First-principles data

Within WC, TaV2Ga [P4/mmm] is found to have an electronic density of states near the Fermi level (within about 0.2 eV) of 0.767 states/eV per atom and an average v_F of 2.574 10⁵ m/s.

Pd4AgGaP [P4/mmm] (on the lattice of Pd4CuGaP) was studied in HSE06, where its electronic density of states near the Fermi level (within about 0.2 eV) equals 0.388 states/eV per atom.

LaZnAl [Imm2] (+1% biaxial strain in the (001) plane) was studied in TM, where its electronic density of states near the Fermi level (within about 0.2 eV) equals 0.511 states/eV per atom.

Within SCAN, Ta3Mo4 [R-3m] is found to have an electronic density of states near the Fermi level (within about 0.2 eV) of 0.461 states/eV per atom.